DFT results

formula  symmetry  functional  largest acousto-optic figure of merit for longitudinal sound [10⁻¹⁵ s³/kg]  largest Brillouin figure n⁷p²/ρv [10⁻⁹ m² s/kg]  change of the mean refractive index with pressure [10⁻³ per GPa]  largest stress-optic coefficient [per TPa]
ordered CdTe0.25Se0.75  Pmm2  r2SCAN+rVV10  13.10  34.8  -7.36  34.55
CdSiP2  I-42d  r2SCAN+rVV10  16.69  158  -3.42  39.06